Simulation summary

RPBE//rev-vdW-DF2 predicts that atomic Ru adsorbed on Ru(0001) precovered with 15.7 Si per nm² (1.02 nm² cell) (remark: the same calculation in rev-vdW-DF2 missed its lab check on clean surfaces; the layer is metastable) has a formation energy, Ru(s) reference of 0.16 eV and an E<sub>ads</sub> − E<sub>ads</sub>(clean surface), positive if weaker of -1.07 eV.